When Sc2SnO (Pnma) is calculated with DFT-r2SCAN, the DOS at E_F with SOC is 0.43 per eV per atom.
When PbTiO3 (lead titanium oxide) (C2/m, #12) is calculated with r2SCAN+rVV10 shifted to the HSE06 gap, the 589 nm index of refraction with vibration direction nearly normal to (001) is 2.27, the index of refraction along b at a wavelength of 589 nm is 2.32 and the index of refraction at 589 nm along a principal axis tilted 8° from a is 2.42. Experimentally, PbTiO3 (P4mm) has a refractive index of 2.793 (at 488 nm, in the basal plane, 298 K).
When intermetallic AgAl6 (R-3m, #166) is calculated with DFT-r2SCAN, the silver 4d occupation number per atom is 9.8, the silver 4d band centre (filled states only, Fermi level at zero) is -5.81 eV, the aluminum 3p occupation number per atom is 2.1 and the aluminum 3p band centre (filled states only, Fermi level at zero) is -4.44 eV.
We ran DFT-r2SCAN on Ta6RhIr5 (Immm) and found that its reflectivity at 450 nm is 56 %, its reflectivity at 550 nm is 50 %, its reflectivity at 633 nm is 43 % and its reflectivity at 650 nm is 42 %.
When K3I2Br (Immm, #71) is calculated with r2SCAN+rVV10, the energy above hull (E_hull) is 8 meV per atom, the E_coh is 2.97 eV per atom, the theoretical density is 3.10 g/cm^3 and the formation energy E_f calculated with spin–orbit coupling (SOC) is -1.770 eV per atom.
When intermetallic TiFe2Pt (P4/mmm, #123) is calculated with DFT-r2SCAN, the free-carrier plasma energy without interband screening is 4.18 eV, the smallest principal Drude plasma energy ħω_p is 4.09 eV, the energy of the lowest-lying plasmon is 11.83 eV, the solar energy absorption of an opaque layer is 40 %, the T_lum (film thickness 10 nm) is 11 % and the hyperbolic window width is 0.00 eV.
We ran DFT-HSE06 on C22H28K2O14 (P-1, #2) and found that its calculated minimum direct band gap is 3.95 eV and its calculated fundamental gap including spin–orbit effects is 3.95 eV.
When C18H15BrNO3P (P-1, #2) is calculated with r2SCAN + SOC, the valence-band spin splitting is 0.00 meV, the valence-band spin-splitting strength α_v is 0.00 eV Å, the SOC-induced conduction-band spin splitting is 0.00 meV and the conduction-band spin-splitting coefficient α is 0.00 eV Å.
We ran DFT-r2SCAN on Y3ONS2 (C2/m) and found that its average Bader charge of Y is 2.06 e, its average Bader charge of O is -1.44 e, its average Bader charge of N is -1.86 e and its average Bader charge of S is -1.45 e.
When intermetallic Sr3In2Ga2 (C2/m, #12) is calculated with DFT-r2SCAN, the indium 5s occupation number per atom is 1.4, the indium 5s band centre (filled states only, Fermi level at zero) is -5.17 eV, the indium 5p occupation number per atom is 2.7, the indium 5p band centre (filled states only, Fermi level at zero) is -1.36 eV, the gallium 4s occupation number per atom is 1.2 and the gallium 4s band centre (filled states only, Fermi level at zero) is -6.41 eV.
When intermetallic Co2Zn (P-3m1, #164) is calculated with DFT-r2SCAN, the V/N is 11.5 Å3/atom.
We ran DFT-r2SCAN on intermetallic EuRuGa (P4/nmm, #129) and found that its average Bader charge of Eu is 1.19 e, its average Bader charge of Ru is -0.87 e and its average Bader charge of Ga is -0.32 e.